First-principles data

compound; space group; system; theory; remark; result
Ba₂V₂O₇; C2/m; (110)-oriented surface, 18.5 Å film; r2SCAN+rVV10; -; ionization energy 5.86 eV
ScBiRu₂O₆; R3; magnesium at the scandium position (Mg_Sc), 1 in 4; hybrid DFT (HSE06); doubtful: it includes the strain energy of another functional's geometry; ΔE_sub 3.15 eV
ZrS2I2; P-1; -; HISS; -; theoretical direct band gap 2.549 eV
TlCdSb; Pnma; (010)-oriented surface, 9.9 Å film; rMS-RPBEl; -; theoretical E_gap 0.42 eV
Zr₂Ge; -; slab cut parallel to the (101) plane, about 10 Å thick, with Fe for the outermost Ge; DFT (PBEsol); -; density of electronic states g(E) within roughly 0.2 eV on either side of the Fermi level 0.948 states/eV per atom
BaCaAs2; P-6m2; (11-20) surface, 14.2 Å film; DFT (LDA); doubtful: it includes the strain energy of another functional's geometry; surface formation energy 0.81 J/m^2
Ti2NbC; -; (100) film, about 10 Å thick (on the ordered crystal's own axes), with Al for the outermost Ti; DFT (r2SCAN); -; electron work function 4.32 eV
InTe; C2/m; neutral indium monovacancy (V_In) (site 1 of 3), 36-atom cell; r2SCAN+D3(BJ); doubtful; "net spin magnetic moment per cell 0.500 Bohr magnetons; largest local magnetic moment (spin contribution) 0.080 Bohr magnetons"
Sn₂GeSi₂; P1; neutral tin-on-germanium antisite defect (Sn_Ge) (next to 2 Si and 2 Sn), 30-atom cell, from the pure elements; optB86b-vdW; doubtful: it includes the strain energy of another functional's geometry; E_f 0.14 eV
CaZnGe; P-62m; (10-10)-oriented surface, 11.9 Å film; DFT (r2SCAN); -; density of electronic states g(E) within roughly 0.2 eV on either side of the Fermi level 0.221 states/eV per atom
wurtzite ZnTe; P6₃mc; iron at the zinc position (Fe_Zn), 25% Fe; DFT (r2SCAN); -; "a 4.316 angstrom; lattice parameter c 7.112 angstrom; ⟨d⟩ from the doped site to its 4 NNs 2.648 angstrom; per-atom volume change ΔV/V0 0.328 %"
Cu₂MnSiS₄; I-42m; neutral silicon monovacancy (V_Si), 32-atom cell, from the pure elements; BEEF-vdW; doubtful: it includes the strain energy of another functional's geometry; E_f 3.06 eV
RbAuC₂; P4/mmm; (110)-oriented surface, 9.5 Å film; DFT (PBEsol); -; electron affinity (EA) 2.80 eV
Mg₁₄GaSn; P-6m2; neutral tin-on-magnesium antisite defect (Sn_Mg) (next to 1 Ga, 10 Mg and 1 Sn), 32-atom cell, from the pure elements; SG4; doubtful: it includes the strain energy of another functional's geometry; E_f -0.42 eV
Pd2SnP; Pnma; S substituting for P, 1 in 8; DFT (PBEsol); -; density of electronic states g(E) within roughly 0.4 eV on either side of the Fermi level 0.322 states/eV per atom
AuAg₄; -; slab cut parallel to the (001) plane, about 10 Å thick ({100} on the underlying cubic axes), with Li for the outermost Ag; HSE12+SOC; -; density of electronic states g(E) within roughly 0.2 eV on either side of the Fermi level 0.290 states/eV per atom
BaCu2Al; Pmmn; (010) surface, 6.9 Å film; DFT (r2SCAN); doubtful; density of electronic states g(E) within roughly 0.2 eV on either side of the Fermi level 0.751 states/eV per atom
Sc3GaO; P63/mmc; neutral Sc vacancy, 30-atom cell, from the pure elements; hybrid DFT (HSE06); doubtful: it includes the strain energy of another functional's geometry; E_f 0.84 eV
Sr₂As₃P₃; Cm; -; LAK; -; V/N 25.0 Å³/atom
Y₂Ni₃TiGe₄; P-4m2; palladium at the nickel position (Pd_Ni) (8-fold site), 1 in 12; HSE12s; -; density of electronic states g(E) within roughly 0.4 eV on either side of the Fermi level 0.335 states/eV per atom
Zr₃CN; R3m; hafnium at the zirconium position (Hf_Zr) (next to 3 N), 1 in 21; DFT (LDA); doubtful: it includes the strain energy of another functional's geometry; ΔE_sub -0.02 eV
škáchaite (CaCoC₂O₆); -; -; GAM; -; largest local magnetic moment (spin contribution) 2.638 Bohr magnetons
chalcopyrite CuInS2; I-42d; As substituting for Cu, 1 in 8; DFT (r2SCAN); -; "a 5.527 angstrom; lattice parameter c 11.39 angstrom; ⟨d⟩ from the doped site to its 4 NNs 2.601 angstrom; per-atom volume change ΔV/V0 2.407 %"
Cd₂HgSTe₂; I-4m2; iodine at the sulfur position (I_S), 1 in 5; vdW-DF3-opt1; -; theoretical energy gap between occupied and unoccupied states 0.000 eV